First-principles data

SevenNet-l3i5 (machine-learned potential) run on MnHfO3 (R3c) finished: elastic stiffness coefficient c44 = 75.38 GPa, Poisson's ratio (Voigt–Reuss–Hill average) = 0.319, isotropic aggregate VP = 5.875 km s⁻¹, vt (polycrystal) = 3.031 km s⁻¹, Debye temperature derived from elastic moduli = 437.1 K
WC run on Mg6As3Bi (R-3m) finished: electronic DOS in a window of about ±0.2 eV centered on the Fermi energy = 0.130 states/eV per atom
PBE+D3(BJ) run on 24R-silicon carbide (R3m) finished: calculated band gap Eg = 1.80 eV [lab value: band gap = 2.73 eV (24R, indirect, exciton energy gap (exciton binding energy not added), low temperature, optical absorption and luminescence)]
DFT-LDA run on Mg2HgS2Se (Cm) finished: ⟨d⟩ from the Mg site to its 4 NNs = 2.463 Å